DFT results

When ordered Mg0.375Cd0.5Zn0.125O (#25) is calculated with HSE06, the calculated maximum bandgap in the neighbourhood of the Fermi energy is 2.011 eV and the calculated energy gap between occupied and unoccupied states is 2.011 eV.